First-principles data

crystal  space group  functional  absorption of a small sphere in water (400 to 700 nm) [μm²/μm³]  absorption of a small sphere in water (700 to 1350 nm) [μm²/μm³]
AlAuCu₂S₄  I4̄2m, #121  DFT-r2SCAN  7.5  33